## a 2-atom Zn cluster on bare α-Al2O3(0001), lowest form found, unreacted with the surface
r²SCAN+rVV10 results
remark: this method missed its lab check; a much lower form may have been missed
E$_b$ = [n E$_{adatom}$/slab − E$_{cluster}$/slab − (n − 1) E$_{slab}$]/n: 0.27 eV
detachment energy of one atom to an isolated adatom: 0.54 eV
energy per metal atom referenced to the bulk phase of the metal: 1.04 eV
average energy per atom needed to remove all atoms of the cluster from the surface to vacuum as free atoms: 0.65 eV

## InGaZnO$_4$ in a low-density amorphous state at 4.75 g/cm³, In atom (neighbours O at 2.06, 2.07, 2.08 and 2.10 Å; nearest metal Zn at 3.01 Å; 3.78 Å from the defect) at an O vacancy holding one H (charge 0; as H on metal; the missing O was bonded to 1 Ga and 3 Zn; nearest metals Ga at 1.6 Å, Zn at 1.8 Å, Zn at 2.2 Å, Zn at 3.7 Å and Zn at 3.8 Å)
HSE06 on r²SCAN geometries results
remark: a learned potential made the glass; this form is never the stable one in HSE06
l = 0 component of the spin population in the atom's PAW augmentation sphere: 0.005 electrons
p component of the local spin magnetization in the PAW sphere: 0.003 electrons
d spin density integrated over the atom's PAW sphere: 0.000 electrons